Computed values

crystal  symmetry  theory  CIE 1976 lightness  CIELAB red-green coordinate a*  CIELAB b*  CIELAB chroma C*
CuPt2Hf  P4/mmm  DFT-r2SCAN  77  -5  2  5
Ga2Co5Ti  I4/mmm  DFT-r2SCAN  78  -1  1  1
Ca2Ni3PdSb4  P-4m2  DFT-r2SCAN  70  10  6  11
YTiIr  P4/nmm  DFT-r2SCAN  69  18  -3  18
MgPdAuZn  Pmmm  DFT-r2SCAN  85  -2  9  9
Zn4CoY  F-43m  DFT-r2SCAN  81  0.00  -1  1
LaNiO2  P4/mmm  r²SCAN+U  50  1  -7  7
Ba3Ta2S7  Cmmm  r²SCAN+rVV10  56  1  -9  10
ReB2-type RuB2  -  DFT-r2SCAN  75  -2  5  5
GaZn2Au2Y  P-3m1  DFT-r2SCAN  88  -4  5  6
Ca3AuIn3Sn2  P-62m  DFT-r2SCAN  83  -3  7  7
MnRh2IrO8  Cmmm  r²SCAN+U  60  3  -3  5
SnY6Te2Se3  C2/m  r²SCAN+rVV10  62  2  -4  5
SnNi3Mg2  R-3m  DFT-r2SCAN  78  3  4  6
GaZnMgY  F-43m  DFT-r2SCAN  81  -3  -3  4
Al12Zn3Ge  P4/mmm  DFT-r2SCAN  95  -1  -1  1
Sn3Pd4Ba2Ge  P-4m2  DFT-r2SCAN  83  -5  24  24
PdTeSe  P3m1  r²SCAN+rVV10  90  -1  2  2
La3RhGa3Si2  P-62m  DFT-r2SCAN  79  1  2  2
Au3AgBa2  Fmmm  DFT-r2SCAN  75  0.00  10  10
AlPd2Ba  R-3m  DFT-r2SCAN  75  5  5  8
GaAu6Cu  I4/mmm  DFT-r2SCAN  85  10  14  17
PdNiGe2  Pmn21  DFT-r2SCAN  80  0.00  4  4
ZnMgLa  P-6m2  DFT-r2SCAN  86  -5  8  9